Computed values

Calculations on Hg replacing Ga in GaN (charge 0, spin 1/2, about Cs symmetry, nucleus: Hg with 4 N at 2.17 to 2.32 Å, part of the defect, 2.32 Å from the atom with the most spin) with hybrid DFT (HSE06) (remark: the isotropic part lacks core polarization) yield an A_iso(¹⁹⁹Hg) of -1302 MHz and an anisotropic ¹⁹⁹Hg hyperfine constant b (A∥ = a + 2b) of 108 MHz. Calculations on Hg on Ge's site in rutile GeO2 in P42/mnm (charge -1, spin 1/2, about D2h symmetry, nucleus: Hg with 6 O at 2.09 to 2.15 Å, part of the defect and with the most spin) with r2SCAN on HSE06 geometries (remark: the isotropic part lacks core polarization) yield an A_iso(¹⁹⁹Hg) of -1101 MHz and an anisotropic ¹⁹⁹Hg hyperfine constant b (A∥ = a + 2b) of -176 MHz. With PBEsol on HSE06 geometries, we obtain for a Hg substitutional in Ge (at the measured lattice, charge 0, spin 1, about C3v symmetry, nucleus: Hg with 4 Ge at 2.50 to 2.57 Å, part of the defect and with the most spin) (remark: the ground state is unsure; probably depends on the cell's size; sensitive to the k-mesh; rough, as it's sensitive to the k-mesh; the isotropic part lacks core polarization) an A_iso(¹⁹⁹Hg) of -88.0 MHz and an anisotropic ¹⁹⁹Hg hyperfine constant b (A∥ = a + 2b) of -38.1 MHz.